Calculated properties

| compound | system | method | remark | electron affinity χ [eV] |
|---|---|---|---|---|
| GeSb2STe3 | ultrathin sheet | PBEsol | doubtful | 4.26 |
| SnSSe | ultrathin sheet, lattice fixed to that of TiSSe | HSE06 | doubtful | 4.76 |
| MoWS2Se2 | ultrathin sheet, uniaxially strained by +1.6% along a shortest lattice vector | PBE | - | 4.06 |
| Sb2SeTe2 | ultrathin sheet, uniaxially strained by +0.75% along a shortest lattice vector | r2SCAN+D3(BJ) | doubtful | 4.20 |
| InS | sheet, on the lattice of InSe | PBE | - | 5.33 |
| Bi2STe2 | sheet | PBE0@PBE | doubtful | 4.63 |
| MoW2S6 | ultrathin sheet, biaxial strain ε_∥ = +1% | rVV10 | - | 4.20 |
| In6Se5S | ultrathin sheet, uniaxially strained by +2% along a shortest lattice vector | PBE+D3(BJ) | doubtful | 4.35 |
| GaTlSSe | ultrathin sheet | PBEsol | doubtful | 5.26 |
| SnS2 | ultrathin sheet | LDA | - | 5.42 |
| SnZnSSe | sheet | PBEsol | doubtful | 4.73 |
| GaInSe2 | ultrathin sheet, lattice fixed to that of InGaS2 | r2SCAN | doubtful | 3.84 |
| GeSb2Se2Te2 | ultrathin sheet | HSE06@PBE | doubtful: the step to a band edge, which was taken from another method's bands, may not hold here | 4.71 |
| HgI2 | ultrathin sheet | PBE | - | 4.37 |
| YSbS3 | ultrathin sheet | AM05 | - | 4.20 |
| HfTe2 | sheet | r2SCAN | - | 4.74 |
| MoWSe4 | ultrathin sheet | HSE06@PBE | - | 3.36 |
| Mo2SSe3 | ultrathin sheet, uniaxially strained by -1.5% along a shortest lattice vector | vdW-DF-cx | doubtful | 3.78 |
| Hf2SSe3 | ultrathin sheet | PBEsol | - | 5.13 |
| W2SeTe3 | ultrathin sheet, uniaxial ΔL/L_0 = +3% along the in-plane direction orthogonal to a shortest lattice vector | PBE | doubtful | 3.65 |
| GeBi2Te4 | sheet | HSE06 | doubtful | 4.65 |
| GaInTe2 | ultrathin sheet | MS2 | doubtful | 3.91 |
| BiSbTe3 | ultrathin sheet, biaxial strain ε_∥ = +3.2% | HSE06@PBE | - | 4.55 |
| MoWO6 | ultrathin sheet, biaxial strain ε_∥ = -1% | HSE06 | doubtful | 7.43 |